HSE06 hybrid DFT predicts that NiFeB2O6 (R-3) has a max. abs. magnetic moment per Fe atom (within atomic spheres) of 3.98 Bohr magnetons and a max. abs. magnetic moment per Ni atom (within atomic spheres) of 1.51 Bohr magnetons.